Simulation summary

* pristine monoclinic HfO<sub>2</sub>(-111), surface Hf atom (bonded to 6 O, and to F of the adsorbate; 1.1 Å below the adsorbate-free surface's top heavy atom) beside intact adsorbed CF4, coverage 0.76 × 10¹⁴ cm⁻²: r²SCAN ΔSCF on r²SCAN+rVV10 geometries (remark: its lab check passed, but had no case like this; its calibration, in a metal, may not carry over; less sure for a transition metal in a compound) Hf 4f7/2 BE (vs. E<sub>vac</sub> of the adsorbate-free surface, one-point calibration to experiment) 21.86 eV
* a-SiO<sub>2</sub> with OH coverage of 4.1 nm⁻², Hf atom (in C16H41HfN4; bonded to 4 N, and to O of the surface) of reacted Hf(NEt2)4 (turned into C16H41HfN4 (with H from the slab, on O)), coverage 0.34 × 10¹⁴ cm⁻²: HSE06 ΔSCF on r²SCAN+rVV10 geometries (remark: its lab check passed, but had no case like this; one small patch, and a learned potential made the glass; the surface is metastable, as it has a lower form; its calibration, in a metal, may not carry over; other products may be lower; less sure for a transition metal in a compound) Hf 4f7/2 BE (vs. E<sub>vac</sub> of the adsorbate-free surface, one-point calibration to experiment) 20.63 eV